First-principles data

## α-cristobalite SiO2(101) with 4.9 single silanols per nm², C atom (in C8H21HfN2O2; bonded to 3 H and N; one of 2 alike) of the adsorbed product of the step O-Hf(NEtMe)3* + glycol → O-Hf(NEtMe)2(OCH2CH2OH)* + HNEtMe (earlier: Hf(NEtMe)4 binds at O-H and loses NEtMe as HNEtMe), coverage 0.61 per nm²
PBEsol ΔSCF on r2SCAN+rVV10 geometries results
remark: its lab check passed, but had no case like this; the product may have lower forms
C 1s core ionization energy (relative to the vacuum level of the surface with no adsorbate, calibrated using one experimental peak): 290.89 eV

## aqueous deprotonation with ligand loss [Ge(OH)3(H2O)2]⁺ → [Ge(OH)4] + H2O + H⁺
PBE0-D3(BJ)/SMD//B3LYP-D4 with no outer waters and a literature proton hydration energy results
remark: the same calculation in ωB97M-V/SMD missed its lab check; the method's mean absolute error on like measurements is 4.1 log units
acid ionization constant (pK_a) at 25 °C: -9.2

## gaseous BMeCl, name: chloro(methyl)boron
ωB97M-V//ωB97X-D3(BJ) results
positive-ion energy change on relaxing from the neutral's geometry: -1.40 eV
ΔE_relax (anion, neutral geometry → anion geometry): -0.41 eV

## pristine p(2×2)-reconstructed Si(100) with buckled dimers, C atom (bonded to H, N and C, and to Si of the surface; one of 2 alike) of intact adsorbed pyrrole, adsorption density 0.85 nm⁻²
PBEsol ΔSCF on r2SCAN+rVV10 geometries results
remark: not checked against measurements
core-level C 1s binding-energy shift (relative to C bonded to H, N and C in gaseous pyrrole): -0.93 eV

## bare C54-phase TiSi2(001), bis(acetylacetonato)dioxomolybdenum adsorbed, A = 1.57 nm² per cell
transition-state theory on rev-vdW-DF2//r2SCAN+rVV10 results
remark: not checked against measurements; includes a rearrangement of the surface; the slab has a lower form
Arrhenius activation energy of molecular desorption at 250 °C: 4.16 eV
log10 of the rate constant for non-dissociative desorption in s⁻¹ at 150 °C: -27.2
log10 of the rate constant for non-dissociative desorption in s⁻¹ at 250 °C: -17.7
log10 of the rate constant for non-dissociative desorption in s⁻¹ at 350 °C: -11.3
log10 of the rate constant for non-dissociative desorption in s⁻¹ at 450 °C: -6.7

## in-plane Al-vacancy migration at the Σ3(112)[1-10] symmetric tilt GB in NiAl (CsCl type)
PBEsol results
remark: not checked against measurements
segregation energy referenced to the identical defect in bulk NiAl (negative values favor segregation): -0.37 eV

## reaction TiOBr(g) → TiBr(g) + O(g)
B2GP-PLYP-D3(BJ)//ωB97X-D3(BJ) results
remark: not checked against measurements
0 K bond dissociation energy: 7.20 eV

## clean m-HfO2(-111), N atom (bonded to N and O) of intact adsorbed N2O, adsorption density 0.76 nm⁻²
HSE06 ΔSCF on r2SCAN+rVV10 geometries results
remark: its lab check passed, but had no case like this; less sure, as electrons probably drifted into a level that the hole pulls down
N 1s core ionization energy (relative to the vacuum level of the surface with no adsorbate, calibrated using one experimental peak): 411.64 eV

## cubic TiN (space group Fm-3m), Cl randomly substituted for N, concentration 6% on the nitrogen sublattice, 2.9 per 100 sites overall
r2SCAN on PBEsol geometries results
density of states at the Fermi level: 0.42 states/(eV atom)

## interstitial fluorine in an amorphous HfO2 stack between TiN(001) electrodes, enriched by 5.2 O per nm², 2.3 angstrom beneath interface no. 1 within the electrode, 8.6×10¹³ per square centimetre
r2SCAN results
remark: one site in one model; the defect moves or rebonds away from this site; only metastable here; includes a wider rearrangement of the stack; not checked against measurements
formation energy with EF at the electrode Fermi level, relative to F2 molecules: 1.16 eV

## gaseous IrH(CO)2, name: dicarbonylhydridoiridium
ωB97M-V without VV10//ωB97X-D3(BJ) results
electric dipole moment: 1.41 D

## bare Ru(0001) compared with β-Si3N4(0001) terminated by 6.0 OH and 6.0 NH groups per nm², initial uptake of tricarbonyl(trimethylenemethane)ruthenium after the inhibitor acetic acid (100 Pa; a layer with a one-molecule gap in each cell wherever it stays), gas-phase precursor at a pressure of 10 Pa
transition-state theory on r2SCAN+rVV10 (no better than guessing on published processes) results
remark: this method missed its lab check on sticking probabilities; first steps on ideal surfaces, not a film's selectivity; the slab has a lower form; this approach missed its lab check on selectivity; uptake on Ru(0001) is rough; uptake on hydroxylated Si3N4 may be too low
log10 of the uptake rate on Ru(0001) over that on hydroxylated Si3N4 at 150 °C: -8.2
log10 of the uptake rate on Ru(0001) over that on hydroxylated Si3N4 at 250 °C: -5.8

## neutral Ni atom interacting with a neutral Xe atom in vacuum, lowest electronic state found, classical scattering, repulsive part of the potential, vs. center-of-mass energy
scalar-relativistic CCSD(T) results
remark: not checked against measurements; less sure, as one determinant describes the pair poorly
momentum transfer cross-section σmt at a collision energy of 100 eV: 4.31 Å²

## Pt (space group Fm-3m), free-standing 1.18 nm thick (100) film, 6 atomic layers, 300 K, current along [001]
PBEsol results
remark: not checked against measurements
ballistic conductance per unit width: 24.0 G₀/nm
conductance per unit cross-section in the ballistic limit: 1.58 ×10¹⁵ S/m²
ballistic conductance per unit area relative to bulk: 0.724
CRTA conductivity divided by the bulk value at identical τ: 0.521

## polar orthorhombic (Pca21) ZrO2 with Ca on 6.25% of the cation sites and compensating vacancies on 3.12% of the O sites, stress-free, one quasi-random Zr30Ca2O62 cell, single domain, axis 1 the long one and 3 along the polarization as counted from fluorite
PBEsol results
remark: not checked against measurements; the polar phase is strongly distorted
d33: 0.7 pm/V
d31: 5.8 pm/V
d32: -4.5 pm/V
d15: 3.8 pm/V
d24: 13.6 pm/V
d33,f with in-plane substrate clamping, along c: 0.78 pm/V

## a-In–Ga–Zn–O with cation ratio In:Ga:Zn = 1:1:4, Zn atom (bonded to 4 O; 3.29 Å from the defect) at an O vacancy holding one H (charge -1; as H on metal; the missing O was bonded to 1 In, 1 Ga and 2 Zn; nearest metals Zn at 1.6 Å, In at 1.6 Å, Zn at 2.1 Å, Zn at 2.4 Å and Ga at 2.9 Å)
HSE06 on r2SCAN geometries results
remark: such values missed their lab check; a learned potential made the glass; it may ionize in a larger cell; metals trap two of the electrons, and in HSE06 such forms are almost never as stable as charge +1
⁶⁷Zn quadrupole coupling constant (C_Q): 13.4 MHz

## dissociation of an isolated GeOBr2 molecule into GeOBr and Br⁻ upon capture of a free electron
ωB97M-V//ωB97X-D3(BJ) results
remark: not checked against measurements
thermodynamic threshold (T = 0 K): -0.63 eV

## gas-phase dissociative electron capture by [AlBr3(thf)] producing [AlBr3]⁻ and neutral tetrahydrofuran, thf: tetrahydrofuran
B2GP-PLYP-D3(BJ)//ωB97X-D3(BJ) results
remark: not checked against measurements
thermodynamic threshold (T = 0 K): 0.11 eV

## a-In–Ga–Zn–O with cation ratio In:Ga:Zn = 2:1:2, O atom (bonded to 1 In and 2 Ga; 2.96 Å from the defect) at an O vacancy (charge 0; the missing O was bonded to 1 In and 2 Ga; nearest metals Ga at 1.6 Å, Ga at 1.6 Å, In at 2.7 Å, Ga at 3.2 Å and Zn at 3.3 Å)
r2SCAN results
remark: such values missed their lab check; a learned potential made the glass; the sign means little, as η is near 1
¹⁷O quadrupole coupling constant (C_Q): 4.67 MHz
ηQ: 0.90

## a-InGaZnO4 (cooling rate 3 K/ps), O atom (bonded to 1 Ga and 2 Zn; 1.74 Å from the defect) at interstitial H (charge +1; as a hydroxyl; nearest metals In at 2.5 Å, In at 2.7 Å, In at 2.7 Å, Zn at 2.7 Å and Ga at 2.7 Å)
HSE06 on r2SCAN geometries results
remark: such values missed their lab check; a learned potential made the glass
¹⁷O quadrupole coupling constant (C_Q): 3.69 MHz

## undercoordinated Si site (one dangling bond, three bonds to C) occupied by Sb instead of Si near the interface of SiO2 on {0001}-oriented 4H-SiC, in the 4H-SiC, 0.8 Å away from interface 1 with SiO2, Si face (0001)
HISS results
remark: one site in one model; one charge is only metastable; the same calculation in HSE06 missed its lab check
(+2/+1) charge transition level above the VBM of 4H-SiC: -0.29 eV

## β-Si3N4(0001) with 6.0 NH2 and 6.0 NH per nm², surface N atom (bonded to 2 Si, and to Al of the adsorbate; 1.4 Å below the adsorbate-free surface's top heavy atom) beside the adsorbed product of the step N-H* + AlMe2(OiPr) → N-AlMe(OiPr)* + CH4, coverage 0.67 per nm²
r2SCAN+rVV10 results
remark: the product may have lower forms
d(N–Si): 1.70 Å
interatomic distance of the N-Al bond (substrate to adsorbate): 1.88 Å

## clean Co(0001), reaction BuPO3H2 → O2P(OH)Bu* + H* (by O-H scission; BuPO3H2 = butylphosphonic acid), A = 1.47 nm² per cell
r2SCAN+rVV10 results
remark: not checked against measurements
energy of the adsorbed products relative to the separated reactants, with surface annealing: -2.53 eV

## cubic Ir (space group Fm-3m), randomly located boron interstitial defects (B_i), N_defects/N_sites = 5.8/100, static ions, directional average
LDA + Kubo-Greenwood on PBEsol geometries results
remark: not checked against measurements; spin-orbit coupling, which is left out, would probably raise it
ρ_res: 10.5 μΩ-cm
residual resistivity per unit defect concentration: 1.8 μΩ cm per % of sites

## hydrogenated amorphous silicon nitride (SiN:H) with 20% H (modelled as Si44N62H26), reaction Si-N + CH3OH → Si-OCH3 + H-N of one molecule with one Si-N bond, at one 1.79 Å bond picked for a low transition state, with the attacked Si bonded to 1 H and 3 N, and the leaving N to 1 H and 2 Si at angles of 119° and 126° to the bond, in the product
r2SCAN+rVV10 results
remark: the glass is a bond-switching model
separation between the Si under attack and the departing N: 2.81 Å
distance from the molecule-derived O to the attacked Si site: 1.67 Å
distance between the attacking molecule's oxygen and the transferring hydrogen: 1.74 Å
N(leaving)–H(transferred) distance: 1.02 Å

## CO⁺ + Ir(SiH3)(CO)3 + 2e⁻ fragmentation channel of gas-phase Ir(SiH3)(CO)4 under electron impact
PBE0-D3(BJ)//ωB97X-D3(BJ) results
remark: not checked against measurements
thermodynamic threshold (T = 0 K): 15.29 eV

## clean Mo(110), B atom (bonded to 3 F, and to 3 Mo of the surface) of intact adsorbed BF3, adsorption density 0.89 nm⁻²
RPBE ΔSCF on r2SCAN+rVV10 geometries results
remark: its lab check passed, but had no case like this
B 1s core-level binding energy relative to EF (calibrated against one experimental peak): 192.90 eV

## amorphous In-Ga-Zn oxide (In:Ga:Zn = 2:1:3), O atom (bonded to 1 In and 3 Zn; 2.84 Å from the defect) at an O vacancy (charge +2; the missing O was bonded to 1 In, 1 Ga and 2 Zn; nearest metals Zn at 1.8 Å, In at 2.1 Å, Zn at 2.5 Å, Ga at 2.7 Å and Zn at 3.1 Å)
HSE06 on r2SCAN geometries results
remark: such values missed their lab check; a learned potential made the glass; includes a lasting rearrangement of the glass
¹⁷O quadrupole coupling constant (C_Q): -4.21 MHz

## the reaction SiBr3* → SiBr2* + Br* on Si-terminated NbSi2(10-12)
rev-vdW-DF2 results
remark: not checked against measurements
reaction energy relative to isolated adsorbed species, without coadsorbate interactions: -0.42 eV

## an adatom of Se on free-standing monolayer 2H-MoTe2
r2SCAN+rVV10 results
remark: not checked against measurements
binding energy of the free neutral atom to the sheet (positive if bound): 1.77 eV

## polar o-HfO2 co-doped on the cation sublattice with La (6.25%) and Ta (6.25%), (001) film with εxx = εyy = +2% in the film plane, one quasirandom Hf28La2Ta2O64 supercell, monodomain, index 1 for the long axis, index 3 for the polarization direction relative to fluorite
LDA results
remark: not checked against measurements
piezoelectric stress coefficient e33: -2.20 C/m²
piezoelectric stress coefficient e31: -2.61 C/m²
piezoelectric stress coefficient e32: -1.71 C/m²
piezoelectric stress coefficient e15: -0.48 C/m²
piezoelectric stress coefficient e24: 0.53 C/m²

## amorphous In-Ga oxide (In:Ga = 1:1), In atom (with a share of the trapped electrons; neighbours O at 2.10, 2.10 and 2.20 Å; nearest metal Ga at 2.60 Å; 2.92 Å from the defect) at interstitial H (charge -1; as a hydroxyl; nearest metals Ga at 2.5 Å, In at 2.6 Å, In at 2.8 Å, In at 2.9 Å and In at 3.0 Å)
r2SCAN results
remark: not checked against measurements; a learned potential made the glass; metals trap two of the electrons, and in HSE06 such forms are almost never as stable as charge +1; includes a lasting rearrangement of the glass; without the cell's charged background, about 0.2 eV higher per unit of positive charge; with the core hole its sign may differ
initial-state In 1s core-level shift (CLS) from the mean In binding energy in the defect-free film: -0.06 eV
initial-state In 1s core-level shift (CLS) from the same atom's binding energy in the pristine structure: -0.49 eV